A Ga atom (neighbours O at 1.81, 1.83, 1.83 and 1.86 Å; nearest metal Zn at 2.75 Å) in amorphous multicomponent oxide with In, Ga and Zn cations in a mole ratio of 2:1:1 (sample 8, generated by quenching, no defect introduced) was studied in LAK ΔSCF on r2SCAN geometries (remark: not checked against measurements; a learned potential made the glass), where its ΔBE(Ga 2p) relative to the Ga mean in the defect-free film equals -0.48 eV.
Within r2SCAN ΔSCF, a Ga atom (neighbours O at 1.84, 1.85 and 1.85 Å; H at 1.56 Å; nearest metal Ga at 2.96 Å; 1.56 Å from the defect) at interstitial H (charge -1; as H on metal; nearest metals Ga at 1.6 Å, Zn at 1.8 Å, Ga at 3.1 Å, In at 3.2 Å and Ga at 3.3 Å) in amorphous multicomponent oxide with In, Ga and Zn cations in a mole ratio of 1:3:2 (remark: not checked against measurements; a learned potential made the glass; usually not the lowest form at this charge; without the cell's charged background, about 0.2 eV higher per unit of positive charge) is found to have a ΔBE(Ga 2p) relative to the Ga mean in the defect-free film of -0.07 eV.
A Ga atom (bonded to 4 N at 1.85 to 1.98 Å; 3.1 Å from the defect's centre; 4.2 Å into the GaN from the interface at the N face (000-1) of GaN) at a Ga vacancy (charge -2; spin moment 1 μB; 4.2 Å into the GaN from the interface at the N face (000-1) of GaN) in a stack of (0001) GaN capped with Al2O3 was studied in r2SCAN ΔSCF on HSE06 geometries (remark: atoms' shifts narrowly missed their lab check; one small model of the interface; the glass has partly ordered; the mean of any spin-split line), where its Ga 2p BE shift vs. the same atom without the defect equals -1.09 eV.
A Ga atom (with a share of the trapped electrons; neighbours O at 1.86, 1.87 and 1.91 Å; nearest metal In at 2.64 Å; 2.58 Å from the defect) at an O vacancy holding one H (charge -1; as H on metal; the missing O was bonded to 1 In, 1 Ga and 1 Zn; nearest metals Zn at 1.7 Å, In at 2.0 Å, Ga at 2.6 Å, Ga at 3.4 Å and Ga at 3.6 Å) in melt-quenched amorphous InGaZnO4 (quench rate 3 K/ps) was studied in HSE06 ΔSCF on r2SCAN geometries (remark: not checked against measurements; a learned potential made the glass; metals trap two of the electrons, and in HSE06 such forms are almost never as stable as charge +1; without the cell's charged background, about 0.2 eV higher per unit of positive charge), where its ΔBE(Ga 2p) relative to the Ga mean in the defect-free film equals -0.39 eV.
Within r2SCAN ΔSCF on HSE06 geometries, a Ga atom (bonded to 3 As at 2.45 to 2.57 Å and 1 S at 2.52 Å; bonded to the added S; 2.6 Å into the In0.5Ga0.5As from the interface) at an As dangling bond (backed by one As, one Ga and one In) with S in place of the As (charge 0; 1.3 Å into the In0.5Ga0.5As from the interface) in a stack of Al2O3 on arsenic-terminated (001) In0.5Ga0.5As (remark: atoms' shifts narrowly missed their lab check; one small model of the interface; the alloy is an ordered stand-in) is found to have an EB(Ga 2p) − ⟨EB⟩(Ga 2p inside defect-free In0.5Ga0.5As) of 0.15 eV.
Within PBEsol ΔSCF on HSE06 geometries, a Ga atom (bonded to 4 O at 1.84 to 1.90 Å; 2.0 Å from the defect's centre; 1.8 Å into the amorphous InGa3Zn2O8 from the interface) at C on O's site with added H (charge +7; 2.9 Å into the amorphous InGa3Zn2O8 from the interface) in a stack of non-crystalline HfO2 layer over a non-crystalline InGa3Zn2O8 underlayer (remark: atoms' shifts narrowly missed their lab check; one small model of the interface; includes a wider rearrangement of the stack; an unsure alignment; atoms move off their sites) is found to have a Ga 2p BE shift vs. the same atom without the defect of 1.46 eV, an initial-state Ga 2p binding energy shift relative to the same atom in the defect-free structure of 1.33 eV and a final-state relaxation contribution to the Ga 2p BE shift vs. the same atom with no defect of 0.13 eV.
A Ga atom (with a share of the trapped electrons; neighbours O at 1.89, 1.91 and 1.93 Å; nearest metal Zn at 2.43 Å; 4.11 Å from the defect) at interstitial H (charge -1; as a hydroxyl; nearest metals In at 2.6 Å, Zn at 2.8 Å, In at 2.8 Å, In at 2.9 Å and In at 3.0 Å) in amorphous multicomponent oxide with In, Ga and Zn cations in a mole ratio of 3:1:1 was studied in HSE06 ΔSCF on r2SCAN geometries (remark: not checked against measurements; a learned potential made the glass; it may ionize in a larger cell; metals trap two of the electrons, and in HSE06 such forms are almost never as stable as charge +1; includes a lasting rearrangement of the glass; without the cell's charged background, about 0.2 eV higher per unit of positive charge), where its ΔBE(Ga 2p) relative to the Ga mean in the defect-free film equals -0.76 eV.
A Ga atom (with a share of the trapped electrons; neighbours O at 1.85, 1.86 and 1.93 Å; nearest metal Ga at 2.37 Å; 2.02 Å from the defect) at an O vacancy (charge 0; the missing O was bonded to 2 Ga and 1 Zn; nearest metals Ga at 1.0 Å, Ga at 2.0 Å, Zn at 2.4 Å, Zn at 3.1 Å and Zn at 3.6 Å) in amorphous multicomponent oxide with In, Ga and Zn cations in a mole ratio of 1:3:6 was studied in LAK ΔSCF on r2SCAN geometries (remark: not checked against measurements; a learned potential made the glass), where its ΔBE(Ga 2p) relative to the Ga mean in the defect-free film equals -0.60 eV.
Within r2SCAN ΔSCF, a Ga atom (with a share of the trapped electrons; neighbours O at 1.92, 1.92 and 1.92 Å; H at 1.83 Å; nearest metal Ga at 2.45 Å; 1.28 Å from the defect) at an O vacancy holding one H (charge -1; as H on metal; the missing O was bonded to 1 In and 2 Ga; nearest metals Ga at 1.3 Å, Ga at 1.8 Å, In at 2.4 Å, Ga at 3.1 Å and Ga at 3.6 Å) in a-In-Ga-O (cation ratio In:Ga = 1:5) (remark: not checked against measurements; a learned potential made the glass; the structure isn't a minimum in HSE06; it may ionize in a larger cell; metals trap two of the electrons, and in HSE06 such forms are almost never as stable as charge +1; without the cell's charged background, about 0.2 eV higher per unit of positive charge) is found to have a ΔBE(Ga 2p) relative to the Ga mean in the defect-free film of -1.35 eV.
A Ga atom (bonded to 4 O at 1.86 to 2.02 Å and 1 F at 1.97 Å; bonded to the added F; 2.4 Å into the amorphous InGaZnO4 from the interface) at an O vacancy with added H and F (charge +2; 2.9 Å into the amorphous InGaZnO4 from the interface) in a stack of amorphous SiO2 on amorphous InGaZnO4 was studied in PBEsol ΔSCF on HSE06 geometries (remark: atoms' shifts narrowly missed their lab check; one small model of the interface; includes a wider rearrangement of the stack), where its gallium 2p binding energy minus its average over the interior of the amorphous InGaZnO4 lacking the defect equals 0.93 eV, its initial-state (IS) core-level shift ΔEIS of Ga 2p, with the mean binding energy inside the defect-free amorphous InGaZnO4 taken as zero equals 0.80 eV and its core-hole screening part of the gallium 2p XPS peak shift from the mean position inside the defect-free amorphous InGaZnO4 layer equals 0.13 eV.
Within LAK ΔSCF on r2SCAN geometries, the nearest metal to an H on metal at an O vacancy holding two H (charge 0) in a-In-Ga-O (cation ratio In:Ga = 1:2) (remark: not checked against measurements; a learned potential made the glass; some sites include a lasting rearrangement of the glass) is found to have a Ga 2p ⟨ΔEb⟩ over 15 Ga sites (zero at the mean Ga binding energy of the film without defects) of -0.21 eV, a ΔEB(Ga 2p) relative to the Ga average in the defect-free film (minimum of 15 Ga sites) of -0.74 eV, a highest Ga 2p core-level shift among 15 Ga sites, relative to the mean Ga 2p binding energy of the defect-free film of 0.06 eV, a 1σ width of the Ga 2p core-level shift (CLS) distribution for the 15 sites where that species is Ga of 0.21 eV, a chemical shift of the Ga 2p binding energy with respect to its average in the defect-free film, averaged over the 6 Ga atoms bound to 3 O and 1 H of -0.16 eV and a chemical shift of the Ga 2p binding energy with respect to its average in the defect-free film, averaged over the 9 Ga atoms bound to 4 O and 1 H of -0.25 eV.
Ga on In's site next to W on In's site in bixbyite In2O3 [Ia-3] (charge +3, on the In site with 6 O at 2.13 to 2.23 Å, atom: Ga with 5 O at 1.89 to 2.07 Å, part of the defect) was studied in r2SCAN ΔSCF (remark: such values missed their lab check, which had only other elements), where its ΔEB(Ga 2p) relative to Ga_In (q = 0) equals 1.13 eV, its initial-state term of ΔEB(Ga 2p) (reference: Ga on the In site, defect charge 0) equals 1.16 eV and its final-state relaxation contribution to the Ga 2p BE shift (reference: Ga on the In sublattice at charge 0) equals -0.03 eV.
Within HSE06 ΔSCF on r2SCAN geometries, a Ga atom (neighbours O at 1.85, 1.86 and 1.90 Å; H at 1.57 Å; nearest metal Zn at 3.03 Å; 1.57 Å from the defect) at an O vacancy holding one H (charge +1; as H on metal; the missing O was bonded to 1 Ga and 2 Zn; nearest metals Ga at 1.8 Å, Zn at 1.9 Å, Zn at 2.1 Å, Zn at 2.9 Å and Ga at 3.3 Å) in amorphous multicomponent oxide with In, Ga and Zn cations in a mole ratio of 2:1:3 (remark: not checked against measurements; a learned potential made the glass; without the cell's charged background, about 0.2 eV higher per unit of positive charge) is found to have a ΔBE(Ga 2p) relative to the Ga mean in the defect-free film of 0.28 eV.
Within r2SCAN ΔSCF, a Ga atom (neighbours O at 1.90, 1.92, 1.94 and 2.05 Å; H at 1.60 Å; nearest metal Ga at 2.80 Å; 1.6 Å from the defect) at two interstitial H from a split H2 (charge 0; as one H on metal and a hydroxyl; the metals nearest to either H are Ga at 1.6 Å, Ga at 2.4 Å, Ga at 2.5 Å, Zn at 2.8 Å and Ga at 3.0 Å) in amorphous Ga-Zn oxide (Ga:Zn = 5:1) (remark: not checked against measurements; a learned potential made the glass) is found to have a ΔBE(Ga 2p) relative to the Ga mean in the defect-free film of -0.50 eV.
A Ga atom (neighbours O at 1.85, 1.90 and 1.98 Å; H at 1.57 Å; nearest metal Ga at 3.10 Å; 1.57 Å from the defect) at interstitial H (charge -1; as H on metal; nearest metals Ga at 1.6 Å, In at 2.5 Å, In at 2.8 Å, In at 3.0 Å and Ga at 3.2 Å) in a-In-Ga-O (cation ratio In:Ga = 2:1) was studied in LAK ΔSCF on r2SCAN geometries (remark: not checked against measurements; a learned potential made the glass; usually not the lowest form at this charge; without the cell's charged background, about 0.2 eV higher per unit of positive charge), where its ΔBE(Ga 2p) relative to the Ga mean in the defect-free film equals -0.30 eV.
A Ga atom (with a share of the trapped electrons; neighbours O at 1.85, 2.00 and 2.00 Å; nearest metal In at 2.67 Å; 3.93 Å from the defect) at interstitial H (charge -1; as a hydroxyl; nearest metals Zn at 2.5 Å, Zn at 2.6 Å, Zn at 2.6 Å, Zn at 2.6 Å and In at 2.7 Å) in amorphous multicomponent oxide with In, Ga and Zn cations in a mole ratio of 1:1:2 was studied in LAK ΔSCF on r2SCAN geometries (remark: not checked against measurements; a learned potential made the glass; it may ionize in a larger cell; metals trap two of the electrons, and in HSE06 such forms are almost never as stable as charge +1; includes a lasting rearrangement of the glass; without the cell's charged background, about 0.2 eV higher per unit of positive charge), where its ΔBE(Ga 2p) relative to the Ga mean in the defect-free film equals -0.59 eV.
A Ga atom (neighbours O at 1.84, 1.85 and 1.89 Å; H at 1.55 Å; nearest metal Ga at 3.00 Å; 1.55 Å from the defect) at an O vacancy holding two H (charge 0; as two H on metals; the missing O was bonded to 1 In and 2 Ga; nearest metals In at 1.9 Å, Ga at 2.0 Å, Ga at 2.5 Å, Ga at 3.2 Å and Ga at 3.6 Å) in amorphous In-Ga-Zn oxide (In:Ga:Zn = 2:3:1) was studied in HSE06 ΔSCF on r2SCAN geometries (remark: not checked against measurements; a learned potential made the glass; includes a lasting rearrangement of the glass), where its ΔBE(Ga 2p) relative to the Ga mean in the defect-free film equals 0.04 eV.
A Ga atom (bonded to 3 N at 1.88 Å and 1 H at 1.95 Å; bonded to the added H; 4.3 Å into the GaN from the interface at the Ga face (0001) of GaN) at interstitial H (charge +1; 2.4 Å into the GaN from the interface at the Ga face (0001) of GaN) in a stack of pseudomorphic Al0.25Ga0.75N on GaN(0001) was studied in PBEsol ΔSCF on HSE06 geometries (remark: atoms' shifts narrowly missed their lab check; one small model of the interface; the alloy is an ordered stand-in), where its EB(Ga 2p) − ⟨EB⟩(Ga 2p inside defect-free GaN) equals 1.07 eV, its initial-state term of the Ga 2p XPS chemical shift, measured from the mean peak position within the GaN layer of the defect-free model equals 1.21 eV and its Ga 2p CLS, final-state term (zero at the mean line inside defect-free GaN) equals -0.14 eV.
A Ga atom (neighbours O at 1.85, 1.86 and 1.91 Å; H at 1.55 Å; nearest metal Zn at 2.96 Å; 1.55 Å from the defect) at an O vacancy holding two H (charge 0; as one H on metal and a hydroxyl; the missing O was bonded to 2 In and 1 Ga; nearest metals Ga at 1.9 Å, In at 2.3 Å, In at 2.5 Å, Zn at 3.2 Å and Zn at 3.8 Å) in amorphous multicomponent oxide with In, Ga and Zn cations in a mole ratio of 5:1:6 was studied in LAK ΔSCF on r2SCAN geometries (remark: not checked against measurements; a learned potential made the glass; it may ionize in a larger cell), where its ΔBE(Ga 2p) relative to the Ga mean in the defect-free film equals 0.17 eV.
Within HSE06 ΔSCF on r2SCAN geometries, a Ga atom (with a share of the trapped electrons; neighbours O at 1.84, 1.86 and 1.94 Å; nearest metal In at 2.76 Å; 1.69 Å from the defect) at an O vacancy (charge 0; the missing O was bonded to 2 In, 1 Ga and 1 Zn; nearest metals In at 1.4 Å, Ga at 1.7 Å, In at 2.5 Å, Zn at 2.6 Å and In at 3.5 Å) in amorphous multicomponent oxide with In, Ga and Zn cations in a mole ratio of 10:1:1 (remark: not checked against measurements; a learned potential made the glass) is found to have a ΔBE(Ga 2p) relative to the Ga mean in the defect-free film of -0.64 eV.
Within r2SCAN ΔSCF, a Ga atom (neighbours O at 1.82, 1.88 and 1.94 Å; H at 1.52 Å; nearest metal Zn at 2.77 Å; 1.52 Å from the defect) at an O vacancy holding one H (charge -1; as H on metal; the missing O was bonded to 1 In, 1 Ga and 1 Zn; nearest metals In at 1.7 Å, Ga at 1.8 Å, Ga at 2.7 Å, Ga at 3.1 Å and In at 3.7 Å) in amorphous multicomponent oxide with In, Ga and Zn cations in a mole ratio of 3:2:1 (remark: not checked against measurements; a learned potential made the glass; metals trap two of the electrons, and in HSE06 such forms are almost never as stable as charge +1; includes a lasting rearrangement of the glass; without the cell's charged background, about 0.2 eV higher per unit of positive charge) is found to have a ΔBE(Ga 2p) relative to the Ga mean in the defect-free film of 0.05 eV.
Within r2SCAN ΔSCF, a Ga atom (with a share of the trapped electrons; neighbours O at 1.88, 1.92 and 2.06 Å; nearest metal Ga at 2.47 Å; 1.7 Å from the defect) at an O vacancy holding one H (charge -1; as H on metal; the missing O was bonded to 2 Ga and 1 Zn; nearest metals Ga at 1.3 Å, Ga at 1.7 Å, Zn at 2.1 Å, Ga at 3.0 Å and Ga at 3.5 Å) in amorphous multicomponent oxide with In, Ga and Zn cations in a mole ratio of 1:4:1 (remark: not checked against measurements; a learned potential made the glass; metals trap two of the electrons, and in HSE06 such forms are almost never as stable as charge +1; without the cell's charged background, about 0.2 eV higher per unit of positive charge) is found to have a ΔBE(Ga 2p) relative to the Ga mean in the defect-free film of -0.60 eV.
The nearest metal to an H on metal at an O vacancy holding two H (charge +2) in amorphous Ga2O3 was studied in r2SCAN ΔSCF (remark: not checked against measurements; a learned potential made the glass; without the cell's charged background, about 0.2 eV higher per unit of positive charge), where its Ga 2p ⟨ΔEb⟩ over 8 Ga sites (zero at the mean Ga binding energy of the film without defects) equals 0.33 eV, its ΔEB(Ga 2p) relative to the Ga average in the defect-free film (minimum of 8 Ga sites) equals -0.34 eV, its highest Ga 2p core-level shift among 8 Ga sites, relative to the mean Ga 2p binding energy of the defect-free film equals 0.61 eV, its chemical shift of the Ga 2p binding energy with respect to its average in the defect-free film, averaged over the 4 Ga atoms bound to 3 O and 1 H equals 0.16 eV and its chemical shift of the Ga 2p binding energy with respect to its average in the defect-free film, averaged over the 4 Ga atoms bound to 4 O and 1 H equals 0.49 eV.
Within LAK ΔSCF on r2SCAN geometries, a Ga atom (neighbours O at 1.82, 1.86 and 1.91 Å; H at 1.61 Å; nearest metal Ga at 3.06 Å; 1.61 Å from the defect) at an O vacancy with one H 3.6 Å away (charge -1; as H on metal; the missing O was bonded to 2 Ga and 1 Zn; the metals nearest to the vacant site are Ga at 1.5 Å, Ga at 1.6 Å, Zn at 2.1 Å, Ga at 3.2 Å and Ga at 3.2 Å) in a-Ga-Zn-O (cation ratio Ga:Zn = 2:1) (remark: not checked against measurements; a learned potential made the glass; metals trap two of the electrons; includes a lasting rearrangement of the glass; without the cell's charged background, about 0.2 eV higher per unit of positive charge) is found to have a ΔBE(Ga 2p) relative to the Ga mean in the defect-free film of 0.20 eV.
Within r2SCAN ΔSCF, a Ga atom (with a share of the trapped electrons; neighbours O at 1.83, 1.89 and 1.90 Å; nearest metal Zn at 2.58 Å; 1.59 Å from the defect) at an O vacancy (charge 0; the missing O was bonded to 1 Ga and 2 Zn; nearest metals Zn at 1.3 Å, Ga at 1.6 Å, Zn at 1.7 Å, Zn at 3.4 Å and Ga at 3.5 Å) in a-Ga-Zn-O (cation ratio Ga:Zn = 1:2) (remark: not checked against measurements; a learned potential made the glass) is found to have a ΔBE(Ga 2p) relative to the Ga mean in the defect-free film of -0.48 eV.
Within r2SCAN ΔSCF, the Ga_Si-Na_i associate in alpha-quartz SiO2 [P3221] (charge 0, atom: Ga with 4 O at 1.78 to 1.85 Å, part of the defect) (remark: such values missed their lab check, which had only other elements) is found to have a ΔEB(Ga 2p) relative to Ga_Si (q = -1) of 1.24 eV, an initial-state term of ΔEB(Ga 2p) (reference: Ga on the Si site, defect charge -1) of 1.26 eV and a final-state relaxation contribution to the Ga 2p BE shift (reference: Ga on the Si sublattice at charge -1) of -0.02 eV.
A Ga atom (bonded to 3 O at 1.77 to 1.86 Å and 1 N at 2.10 Å; bonded to the added N; 4.2 Å into the amorphous InGaZnO4 from the interface) at an O vacancy with added N (charge +5; 3.5 Å into the amorphous InGaZnO4 from the interface) in a stack of non-crystalline Al2O3 layer over a non-crystalline InGaZnO4 underlayer was studied in PBEsol ΔSCF on HSE06 geometries (remark: atoms' shifts narrowly missed their lab check; one small model of the interface; includes a wider rearrangement of the stack; an unsure alignment; atoms move off their sites; the defect has rebonded away from its first site; a final state kept from drawing electrons into an empty level), where its Ga 2p BE shift vs. the same atom without the defect equals 0.94 eV, its initial-state Ga 2p binding energy shift relative to the same atom in the defect-free structure equals 1.09 eV and its final-state relaxation contribution to the Ga 2p BE shift vs. the same atom with no defect equals -0.15 eV.
A Ga atom (neighbours O at 1.79, 1.83, 1.84 and 1.94 Å; nearest metal In at 3.04 Å) in amorphous multicomponent oxide with In, Ga and Zn cations in a mole ratio of 1:1:4 (sample 6, generated by quenching, no defect introduced) was studied in r2SCAN ΔSCF (remark: not checked against measurements; a learned potential made the glass), where its ΔBE(Ga 2p) relative to the Ga mean in the defect-free film equals 0.17 eV.
A Ga atom (neighbours O at 1.87, 1.93, 1.96 and 1.96 Å; H at 1.73 Å; nearest metal Ga at 3.03 Å; 1.72 Å from the defect) at interstitial H (charge -1; as H on metal; nearest metals Ga at 1.7 Å, In at 2.3 Å, Ga at 2.9 Å, Ga at 3.2 Å and In at 3.3 Å) in a-In-Ga-O (cation ratio In:Ga = 3:1) was studied in HSE06 ΔSCF on r2SCAN geometries (remark: not checked against measurements; a learned potential made the glass; usually not the lowest form at this charge; without the cell's charged background, about 0.2 eV higher per unit of positive charge), where its ΔBE(Ga 2p) relative to the Ga mean in the defect-free film equals -0.64 eV.
Ga on Zr's site next to Ga on Zr's site in monoclinic ZrO2 [P21/c] (charge 0, atom: Ga with 6 O at 1.88 to 2.40 Å, part of the defect) was studied in r2SCAN ΔSCF (remark: such values missed their lab check, which had only other elements), where its ΔEB(Ga 2p) relative to Ga_Zr (q = -1) equals -0.01 eV, its initial-state term of ΔEB(Ga 2p) (reference: Ga on the Zr site, defect charge -1) equals -0.02 eV and its final-state relaxation contribution to the Ga 2p BE shift (reference: Ga on the Zr sublattice at charge -1) equals 0.01 eV.
A Ga atom (neighbours O at 1.81, 1.83 and 1.91 Å; H at 1.52 Å; nearest metal In at 3.01 Å; 1.52 Å from the defect) at an O vacancy with one H 3.5 Å away (charge -1; as H on metal; the missing O was bonded to 1 In, 1 Ga and 1 Zn; the metals nearest to the vacant site are Zn at 1.7 Å, In at 1.9 Å, In at 2.4 Å, Zn at 3.3 Å and In at 3.4 Å) in amorphous multicomponent oxide with In, Ga and Zn cations in a mole ratio of 2:1:2 was studied in r2SCAN ΔSCF (remark: not checked against measurements; a learned potential made the glass; it may ionize in a larger cell; metals trap two of the electrons, and in HSE06 such forms are almost never as stable as charge +1; without the cell's charged background, about 0.2 eV higher per unit of positive charge), where its ΔBE(Ga 2p) relative to the Ga mean in the defect-free film equals 0.10 eV.
A Ga atom (bonded to 1 O at 1.88 Å, 2 N at 1.91 Å and 1 F at 1.92 Å; bonded to the added F; 0.8 Å into the Al0.25Ga0.75N from the interface at the Ga face (0001) of Al0.25Ga0.75N) at an N vacancy with added F (charge 0; 0.6 Å into the Al0.25Ga0.75N from the interface at the Ga face (0001) of Al0.25Ga0.75N) in a stack of (0001) Al0.25Ga0.75N capped with Al2O3 was studied in r2SCAN ΔSCF on HSE06 geometries (remark: atoms' shifts narrowly missed their lab check; one small model of the interface; the glass has partly ordered), where its Ga 2p BE shift vs. the same atom without the defect equals 0.61 eV.